compound; symmetry; case; functional; remark; surface energy [J/m2]
In3PAs2; I-4m2, #119; (100) facet, thickness t = 8.5 Å; rev-vdW-DF2; doubtful: it includes the strain energy of another functional's geometry; 0.62
FeB; Pnma, #62; (001) facet, thickness t = 7.9 Å; GGA-PBEsol; -; 3.35
TiHf2NbC4; C2/m, #12; (010) facet, thickness t = 6.4 Å; GGA-PBEsol; -; 3.69
InGa3P4; P3m1; (11-20) surface, 4.0 Å film; SevenNet-0 (machine-learned potential); -; 0.49